Compound, Case, Theory, Remark, Result
V_O near the interfaces of a Hf0.5Zr0.5O2/SiO2 bilayer on Si(001), "1.0 Å into the amorphous SiO2 from interface 4, the lower (001) face of Si against SiO2, at a site bonded to 2 Si", TASK, one site in one model; one charge is only metastable; the same calculation in HSE06 missed its lab check, +1/0 CTL with respect to the VBM of Si -1.67 eV
interstitial O near the interface of ZrO2/SiO2 on Si(001), "0.2 Å into the amorphous SiO2 from interface 3, the second interface of SiO2 with ZrO2, bonded to 1 O + 2 Zr at charge 0, bonded to 2 Zr at charge -2", r2SCAN, one site in one model; one charge is only metastable; the defect moves or rebonds away from this site; not converged with the cell's size; its depth differs with its charge; the same calculation in HSE06 missed its lab check, 0/-1 CTL with respect to the VBM of Si -0.78 eV; 0/-2 CTL with respect to the VBM of Si -1.14 eV; -1/-2 CTL with respect to the VBM of Si -1.50 eV
silicon vacancy (V_Si) in the vicinity of the Si(001)-Si3N4 interface, "9.3 Å into the Si from interface 1, at a site bonded to 4 Si", HISS, one site in one model; a nearby site is lower; a lower state of another sort isn't counted; the defect moves or rebonds away from this site; the same calculation in HSE06 missed its lab check, 0/-1 CTL with respect to the VBM of Si 0.75 eV
complex of one oxygen vacancy and 2 hydrogen atoms near the interface of HfO2 on Si(001), "2.7 Å into the amorphous HfO2 from interface 1, the upper (001) face of Si against HfO2", HISS, one site in one model; one charge is only metastable; the same calculation in HSE06 missed its lab check, +2/+1 CTL with respect to the VBM of Si 2.48 eV; +1/0 CTL with respect to the VBM of Si -0.15 eV
interstitial Si near the interface of Si4O5N2 on Si(001), "0.3 Å into the amorphous Si4O5N2 from interface 1, bonded to 1 N + 3 Si at charge +2, bonded to 1 O + 2 Si at charge -2", HISS, one site in one model; one charge is only metastable; includes a wider rearrangement of the stack; the defect moves or rebonds away from this site; the same calculation in HSE06 missed its lab check, 0/-2 CTL with respect to the VBM of Si 2.50 eV
normal near-interfacial Si-Si bond (Cl added) in SiO2-on-Si(001) model 3, 1.6 Å into the Si from interface 1, r2SCAN, one site in one model; the passivant doesn't stay bonded at the defect; the defect moves or rebonds away from this site; its depth differs with its charge; the same calculation in HSE06 missed its lab check, 0/-1 CTL with respect to the VBM of Si 0.47 eV
near-interface O vacancy in HfSiO4/Si(001), "1.2 Å into the amorphous HfSiO4 from interface 2, the lower (001) face of Si against HfSiO4, at a site bonded to 1 Hf + 1 Si", r2SCAN, one site in one model; one charge is only metastable; not converged with the cell's size; a lower structure may be missing; the same calculation in HSE06 missed its lab check, +2/+1 CTL with respect to the VBM of Si -0.29 eV; +2/0 CTL with respect to the VBM of Si -0.42 eV
silicon vacancy (V_Si) in the vicinity of the Si(001)-Al2O3 interface, "1.8 Å into the Si from interface 2, the lower (001) face of Si against Al2O3, at a site bonded to 4 Si", HISS, one site in one model; a nearby site is lower; a lower state of another sort isn't counted; the defect moves or rebonds away from this site; includes a wider rearrangement of the stack; the carrier is trapped on other atoms nearby; the same calculation in HSE06 missed its lab check, 0/-1 CTL with respect to the VBM of Si 1.30 eV
N replacing one Si atom near the interface of the Si2N2O/Si(001) stack after H addition, 3.9 Å into the Si from interface 1, TASK, one site in one model; one charge is only metastable; an unsure charge correction; the same calculation in HSE06 missed its lab check, +2/+1 CTL with respect to the VBM of Si -0.13 eV